Computed values

slab model of the tetragonal ZrO2 (101) surface (P42/nmc, free-standing, 6 cation layers), indexed on a 3.6 × 3.6 × 5.2 Å cell, bare, doped with 1 Si for Zr per 45 Å² cell, dopants in the outermost cation layer / PBEsol on r2SCAN+rVV10 geometries (remark: not checked against measurements) / Si substitution energy referenced to α-cristobalite (taken up) and monoclinic ZrO2 (given off) 0.704 eV per Si / change in vacuum-level offset upon doping (face nearer the dopants minus far face) 0.71 eV
free-standing (100) slab of polar orthorhombic (Pca21) HfO2 with 6 cation layers, polar axis c, 1×2 cell, bare, doped with 1 Si for Hf per 51 Å² cell, dopants in the second cation layer / r2SCAN+rVV10 (remark: not checked against measurements; the doped film is only metastable) / Si substitution energy referenced to α-cristobalite (taken up) and monoclinic HfO2 (given off) 0.333 eV per Si / change in vacuum-level offset upon doping (face nearer the dopants minus far face) -0.20 eV